Computed values

Formula  Space group  System  Theory  Result
Mg4NiSiH4  P-42m  -  r2SCAN meta-GGA  E_form -0.23 eV per atom
Sc3PdGa5  P-62m  treated as non-magnetic  r2SCAN meta-GGA  calculated energy gap 0.00 eV
Na5Fe4O8  P1  -  r2SCAN+rVV10  E_form -1.66 eV per atom
PtC2O2Cl2  Cmcm  -  r2SCAN+D4  frequency of the lowest Γ-point optical mode 25 cm⁻¹; maximum phonon frequency ω_max at Γ (with NAC) 2217 cm⁻¹